{"compound": "Pt2PbSn intermetallic", "space_group": "#187", "method": "DFT (PBEsol)", "density [g/cm³]": 14.21, "energy above competing phases [meV/atom]": 22, "states at Fermi level [per eV per atom]": 0.41}
{"compound": "GdBS3", "space_group": "Pna21", "method": "HSE06 hybrid DFT", "theoretical least direct gap [eV]": 3.40}
{"compound": "RbSnTe2", "space_group": "I-42m", "method": "r2SCAN+rVV10", "net moment [μB/atom]": 0.00}
{"compound": "TaMnCo2Sb2 (tantalum manganese cobalt antimonide)", "space_group": "#115", "method": "r2SCAN meta-GGA", "density [g/cm³]": 9.64, "cohesive energy [eV/atom]": 4.55, "states at Fermi level [per eV per atom]": 0.283}
{"compound": "Y2ZnGa2O7 (yttrium zinc gallium oxide)", "space_group": "#58", "method": "r2SCAN meta-GGA", "shear modulus [GPa]": 70, "Young's modulus [GPa]": 184}
{"compound": "LaRh intermetallic", "space_group": "#194", "system": "(11-20) surface", "method": "r2SCAN meta-GGA", "remark": "perhaps lowered by a distortion", "surface energy [J/m2]": 0.46}
{"compound": "Nb5S2 (niobium sulfide)", "space_group": "#139", "method": "r2SCAN+rVV10", "shear modulus [GPa]": 37, "Young's modulus [GPa]": 99}
{"compound": "Cd(NH3)2F2", "space_group": "#12", "method": "r2SCAN+D4", "density [g/cm³]": 3.16, "energy above competing phases [meV/atom]": -38}